{"compound": "GaAl₇N₈", "space_group": "Cm", "system": "K_Al, ordered alloy, Wyckoff position 2a, coordinated by 4 N at an average distance of 1.90 Å", "method": "DFT-HSE06", "closest potassium–nitrogen distance, charge state -1 [Å]": 2.30, "Δr(K) from the lattice site, q = -1 [Å]": 0.20, "closest potassium–nitrogen distance, charge state -2 [Å]": 2.36, "Δr(K) from the lattice site, q = -2 [Å]": 0.13}